Calculated properties

## α-cristobalite SiO₂(101) surface with 4.9 single silanols/nm², etch step (*O)3SiF + HF(g) → (*O)2SiF2 + *OH (HF breaking the Si-O back bond; biaxially strained by -4%), A_cell = 1.50 nm²
transition-state theory on rev-vdW-DF2//r2SCAN+rVV10 results
remark: r2SCAN+rVV10 missed its lab check on barriers
log10 of the rate of crossing the barrier in s⁻¹ (from the gas at 1 Torr, per free site, 250 °C): -6.4
log10 of the rate of crossing the barrier in s⁻¹ (from the gas at 1 Torr, per free site, 600 °C): -2.8
log10 of the rate constant of crossing the barrier in s⁻¹ (from the adsorbed state, 25 °C): -13.2
log10 of the rate constant of crossing the barrier in s⁻¹ (from the adsorbed state, 250 °C): -2.3
log10 of the rate constant of crossing the barrier in s⁻¹ (from the adsorbed state, 600 °C): 3.6